When Al₃ScLa₂O₉ (space group Cmmm) (at 3 GPa) is calculated with DFT-PBE, the calculated band gap is 2.2 eV.